{"compound": "LaPt2Zn2", "space_group": "P4/mmm", "method": "r2SCAN meta-GGA", "states at Fermi level with spin-orbit coupling [per eV per atom]": 0.46, "cohesive energy with spin-orbit coupling [eV/atom]": 4.29}
{"compound": "Ra2AsI", "space_group": "R-3m, no. 166", "method": "r2SCAN+rVV10", "energy above hull [meV/atom]": 0.0, "cohesive energy [eV/atom]": 3.59, "density [g/cm³]": 6.03, "formation energy with spin-orbit coupling [eV/atom]": -1.619}